| Compound | Case | Functional | Remark | Result |
|---|---|---|---|---|
| bare β-Si3N4(0001) | C atom (in C4H9Si; bonded to 2 H and Si, and to Si of the surface; one of 3 alike) of reacted SiMe4 (split into C4H9Si (on Si) and 3 × H (on N)), coverage 0.67 per nm² | HSE06 ΔSCF on r²SCAN+rVV10 geometries | its lab check passed, but had no case like this; the surface is metastable, as it has a lower form; other products may be lower | C 1s binding energy (referenced to the vacuum level of the adsorbate-free surface, calibrated to one measured line) 289.46 eV |
| bare Si0.5Ge0.5(100), with buckled dimers (p(2×2)) | C atom (in C8H13Pt; bonded to H, 2 C and Pt) of reacted Pt(MeCp)Me3 (split into C8H13Pt (on Ge and Si) and CH3 (on Si)), coverage 0.82 per nm² | PBEsol ΔSCF on r²SCAN+rVV10 geometries | its lab check passed, but had no case like this; one random arrangement of the alloy; other products may be lower; less sure, as electrons probably drifted into a level that the hole pulls down | C 1s binding energy (referenced to the vacuum level of the adsorbate-free surface, calibrated to one measured line) 289.29 eV |
| clean Ir(111) | C atom (bonded to 3 H and N) of intact adsorbed MeNH2, coverage 0.98 × 10¹⁴ cm⁻² | r²SCAN ΔSCF on r²SCAN+rVV10 geometries | its lab check passed, but had no case like this | C 1s core-level binding energy relative to E_F (calibrated against one experimental peak) 285.58 eV |
| hydroxylated m-HfO2(-111) slab with 2.3 singly coordinated and 2.3 bridge-bonded OH groups per nm² of surface | C atom (in C8H19HfO3; bonded to 3 H and C; one of 6 alike) of the adsorbed product of the step O-Hf(OtBu)3* + H2O → O-Hf(OH)(OtBu)2* + tBuOH (earlier: Hf(OtBu)4 binds at O-H and loses OtBu as tBuOH), coverage 0.76 × 10¹⁴ cm⁻² | PBEsol ΔSCF on r²SCAN+rVV10 geometries | its lab check passed, but had no case like this; the product may have lower forms | C 1s binding energy (referenced to the vacuum level of the adsorbate-free surface, calibrated to one measured line) 290.31 eV |
| hydroxylated wurtzite ZnO(0001) (5.6 bridging OH/nm²) | C atom (bonded to 2 O, and to O of the surface) of intact adsorbed CO2, coverage 0.92 × 10¹⁴ cm⁻² | PBEsol ΔSCF on r²SCAN+rVV10 geometries | the slab has an unscreened polarization field; the slab's own field lowers the top's lines by roughly 0.2 eV against the substrate's; a bond of the surface opens; less sure, as electrons probably drifted into a level that the hole pulls down | C 1s binding energy (referenced to the vacuum level of the adsorbate-free surface, calibrated to one measured line) 291.91 eV |
| bare Ru(0001) | C atom (in CH3; bonded to 3 H, and to 3 Ru of the surface; one of 3 alike) of the adsorbed product of the step AlMe2* → AlMe* + Me* (earlier: AlMe3 monomer dissociates at its bond to Me), coverage 0.99 per nm² | r²SCAN ΔSCF on r²SCAN+rVV10 geometries | its lab check passed, but had no case like this; one Me had left the Al atom beforehand, which the equation doesn't show; the product may have lower forms | C 1s core-level binding energy relative to E_F (calibrated against one experimental peak) 284.22 eV |
| TiO2(001) (anatase, hydroxylated, terminal OH at 4.7 nm⁻²) | C atom (in C2H3O2; bonded to 3 H and C) of the adsorbed product of the step OH* + AcOH → OAc* + H2O, coverage 0.78 × 10¹⁴ cm⁻² | r²SCAN ΔSCF on r²SCAN+rVV10 geometries | the real surface's full reconstruction is left out; the product may have lower forms | C 1s binding energy (referenced to the vacuum level of the adsorbate-free surface, calibrated to one measured line) 290.50 eV |
| chlorinated α-Al2O3(0001) (5.1 terminal Cl/nm², 5.1 bridging OH/nm²) | C atom (in C4H13N2Si; bonded to 3 H and N; C-N 1.45 Å; one of 2 alike) of the adsorbed product of the step O-H* + SiH(NMe2)3 → O-SiH(NMe2)2* + HNMe2, coverage 0.73 × 10¹⁴ cm⁻² | r²SCAN ΔSCF on r²SCAN+rVV10 geometries | its lab check passed, but had no case like this; the product may have lower forms | C 1s binding energy (referenced to the vacuum level of the adsorbate-free surface, calibrated to one measured line) 292.09 eV |
| monoclinic ZrO2(-111) hydroxylated to 4.5 bridged OH groups/nm² | C atom (bonded to 2 H, N and C; one of 4 alike) of intact adsorbed Zr(NEtMe)4, coverage 0.75 × 10¹⁴ cm⁻² | r²SCAN ΔSCF on r²SCAN+rVV10 geometries | its lab check passed, but had no case like this; a bond of the surface opens | C 1s binding energy (referenced to the vacuum level of the adsorbate-free surface, calibrated to one measured line) 289.87 eV |
| clean Cu(111) | C atom (in C8H24N4Ta; bonded to 3 H and N; one of 8 alike) of the adsorbed product of the step Ta(NMe2)5 → Ta(NMe2)4* + NMe2*, coverage 1.14 × 10¹⁴ cm⁻² | r²SCAN ΔSCF on r²SCAN+rVV10 geometries | its lab check passed, but had no case like this; the product may have lower forms; the hole is probably overscreened in this small cell | C 1s core-level binding energy relative to E_F (calibrated against one experimental peak) 286.27 eV |
| bare (010) surface of NiSi (space group Pnma, b < a and b < c) | C atom (bonded to H and 2 C, and to Si of the surface; one of 2 alike) of intact adsorbed CpH, coverage 0.89 × 10¹⁴ cm⁻² | PBEsol ΔSCF on r²SCAN+rVV10 geometries | its lab check passed, but had no case like this; the thin slab distorts; the surface is metastable, as it has a lower form | C 1s core-level binding energy relative to E_F (calibrated against one experimental peak) 284.12 eV |
| Si(100)-(2×1):F with F–Si–Si–F dimers | C atom (in C2H5; bonded to 2 H and C, and to Si of the surface) of reacted AlEt3 (split into C4H10AlF (with F from the slab, on F) and C2H5 (on Si)), coverage 0.85 × 10¹⁴ cm⁻² | PBEsol ΔSCF on r²SCAN+rVV10 geometries | its lab check passed, but had no case like this; other products may be lower | C 1s binding energy (referenced to the vacuum level of the adsorbate-free surface, calibrated to one measured line) 289.94 eV |
| bixbyite Y2O3(111) fluorinated to 3.1 bridge-bonded F atoms nm⁻² | C atom (in C5HF6O2; bonded to H and 2 C) of reacted hexafluoroacetylacetone (enol) (split into C5HF6O2 (on Y) and H (on O)), coverage 0.52 × 10¹⁴ cm⁻² | PBEsol ΔSCF on r²SCAN+rVV10 geometries | its lab check passed, but had no case like this; other products may be lower; less sure, as electrons probably drifted into a level that the hole pulls down | C 1s binding energy (referenced to the vacuum level of the adsorbate-free surface, calibrated to one measured line) 289.92 eV |
| bare GaN (10-10) substrate | C atom (in C4H13N2Si; bonded to 3 H and N; C-N 1.49 Å; one of 2 alike) of reacted SiH(NMe2)3 (split into C4H13N2Si (on Ga and N) and C2H6N (on Ga)), coverage 1.01 × 10¹⁴ cm⁻² | PBEsol ΔSCF on r²SCAN+rVV10 geometries | its lab check passed, but had no case like this; other products may be lower | C 1s binding energy (referenced to the vacuum level of the adsorbate-free surface, calibrated to one measured line) 290.98 eV |
| distorted, bare (100) slab of cubic TaN | C atom (bonded to F and 2 C, and to Ta of the surface) of intact adsorbed hexafluorobutadiene, coverage 0.65 × 10¹⁴ cm⁻² | PBEsol ΔSCF on r²SCAN+rVV10 geometries | its lab check passed, but had no case like this; the thin slab distorts; the surface is metastable, as it has a lower form; the slab is probably too thin, so it may be 0.4 eV off; at best metastable, as a reacted form is lower | C 1s core-level binding energy relative to E_F (calibrated against one experimental peak) 286.89 eV |
| clean Mo(110) | C atom (bonded to 3 H and N; one of 2 alike) of intact adsorbed SiH3(NMe2), coverage 0.89 × 10¹⁴ cm⁻² | RPBE ΔSCF on r²SCAN+rVV10 geometries | its lab check passed, but had no case like this; at best metastable, as a reacted form is lower | C 1s core-level binding energy relative to E_F (calibrated against one experimental peak) 285.48 eV |